Calculated properties

r2SCAN+rVV10 run on cluster of 3 Ta atoms on Ru(0001) precovered with 0.25 ML of O at hcp sites in a (2×2) pattern, lowest form found, including any reaction with the surface (remark: this method missed its lab check; it reacts with the surface, and a lower structure may well be missing; the slab's magnetism may be an artefact) finished: energy gain per atom on clustering of isolated adatoms (positive if clustering is favourable) = 1.35 eV, excess energy per atom relative to the bulk metal = -1.73 eV, E_b/n relative to isolated gas-phase atoms (positive = bound) = 10.03 eV
r2SCAN+rVV10 run on Ir_4 cluster on the clean ZrN(100) surface, lowest form found, unreacted with the surface (remark: this method missed its lab check) finished: energy gain per atom on clustering of isolated adatoms (positive if clustering is favourable) = 0.68 eV, excess energy per atom relative to the bulk metal = 1.16 eV, E_b/n relative to isolated gas-phase atoms (positive = bound) = 6.42 eV, E_frag (2 + 2 atoms, fragments adsorbed) = 1.55 eV